Computed values

[r2SCAN molecular dynamics] (110)-oriented Si slab terminated with one H per top atom and then given 0.8 F-for-H substitutions per nm², recoil ejection of F from the surface, outward normal impulse on an outermost fluorine atom bound to 1 surface silicon atom, recoil energy 7.016 eV, one trajectory in a 1.25 nm² simulation cell at 0 K: outward normal displacement of F at t = 6.61 fs = 0.54 angstrom, outward normal displacement of F at t = 14.26 fs = 1.06 angstrom, outward normal displacement of F at t = 23.14 fs = 1.57 angstrom, outward normal displacement of F at t = 33.64 fs = 2.05 angstrom, outward normal displacement of F at t = 45.64 fs = 2.51 angstrom, outward normal displacement of F at t = 60.64 fs = 3.00 angstrom
[r2SCAN molecular dynamics] initially bare Mo(110), then modified (added F: 14.3 per nm²), recoil ejection of F from the surface, kick along the outward normal to the F atom, which has 2 F-Mo bonds to the surface and is outermost, 0.84 nm² cell at 0 K, one trajectory after a recoil of 5.598 eV: outward normal displacement of F at t = 7.41 fs = 0.54 angstrom, outward normal displacement of F at t = 16.27 fs = 1.06 angstrom, outward normal displacement of F at t = 25.51 fs = 1.50 angstrom, outward normal displacement of F at t = 39.66 fs = 2.03 angstrom, outward normal displacement of F at t = 56.27 fs = 2.57 angstrom
[r2SCAN molecular dynamics] bare TiN(100) modified by 3:1 F-for-N replacement (8.4/nm²), recoil ejection of F from the surface, outward normal impulse on an outermost fluorine atom bound to 1 surface titanium atom, recoil energy 7.522 eV, one trajectory in a 0.71 nm² simulation cell at 0 K (remark: the fragment may still share charge with the slab where its flight was stopped): outward normal displacement of F at t = 6.35 fs = 0.54 angstrom, outward normal displacement of F at t = 13.54 fs = 1.07 angstrom, outward normal displacement of F at t = 20.4 fs = 1.50 angstrom, outward normal displacement of F at t = 29.74 fs = 2.02 angstrom, outward normal displacement of F at t = 40.13 fs = 2.54 angstrom, outward normal displacement of F at t = 51.31 fs = 3.05 angstrom
[r2SCAN molecular dynamics] rearranged form of fluorinated rutile TiO2(110), with terminal F and bridging F, recoil ejection of F from the surface, outward normal impulse on an outermost fluorine atom bound to 1 surface titanium atom, recoil energy 6.419 eV, one trajectory in a 1.15 nm² simulation cell at 0 K: outward normal displacement of F at t = 7.01 fs = 0.53 angstrom, outward normal displacement of F at t = 15.67 fs = 1.06 angstrom, outward normal displacement of F at t = 26.98 fs = 1.59 angstrom, outward normal displacement of F at t = 38.99 fs = 2.03 angstrom, outward normal displacement of F at t = 56.27 fs = 2.55 angstrom